DFT results

La6VN in #63
functional: r2SCAN
calculated bandgap energy: 0.00 eV

PrCd3O5 in #187
functional: r2SCAN
remark: 4f levels left out
calculated bandgap energy: 0.00 eV

V3Mn3C in #227
functional: r2SCAN
calculated bandgap energy: 0.00 eV

Fe3IrCd in #129
functional: r2SCAN
calculated bandgap energy: 0.00 eV

Zr2WSe7 in #6
functional: r²SCAN+rVV10
calculated bandgap energy: 0.00 eV

Mg2Hf2VN5 in #12
functional: r2SCAN
calculated bandgap energy: 0.32 eV

Li2Si3S in #160
functional: r2SCAN
calculated bandgap energy: 1.15 eV

La2NiRuO6 in P21/c
functional: HSE06
calculated bandgap energy: 1.65 eV

As4S5 in P21/m
functional: HSE06
calculated bandgap energy: 2.52 eV

SrTcO3 in C2/c
functional: HSE06
calculated bandgap energy: 2.78 eV

BaHg3Sc2Os2O12 in Pn-3
functional: HSE06
calculated bandgap energy: 1.48 eV

chalcopyrite MgSiP2 in I-42d
functional: r²SCANh
calculated bandgap energy: 2.08 eV
measured: band gap 2.03 eV (chalcopyrite, 298 K, pseudodirect, E perpendicular to c, photoconductivity)

Ga2Ge3N4 in P1
functional: r2SCAN
calculated bandgap energy: 0.94 eV

lutetium nickelate in #36
functional: r2SCAN
calculated bandgap energy: 0.18 eV

Cd2SeI2 in #119
functional: HSE06
calculated bandgap energy: 2.51 eV

CaTiP2O6 in #4
functional: r²SCAN+U
calculated bandgap energy: 1.59 eV

Sn3Se5 in #11
functional: r²SCAN+rVV10
calculated bandgap energy: 0.09 eV

Cu3In3Ga2P2S6 in #121
functional: HSE06
calculated bandgap energy: 1.60 eV

caesium hexafluoroplatinate(IV) in #164
functional: HSE06
calculated bandgap energy: 4.96 eV

Sr2IrO5 in #14
functional: HSE06
calculated bandgap energy: 2.04 eV

YCuS2 in #156
functional: r2SCAN
calculated bandgap energy: 1.58 eV

silver sesquioxide in #43
functional: HSE06
calculated bandgap energy: 1.75 eV

Rh(NO2)3 in #173
functional: HSE06
calculated bandgap energy: 4.80 eV

Al3RhO6 in R3
functional: r²SCAN+rVV10
calculated bandgap energy: 2.80 eV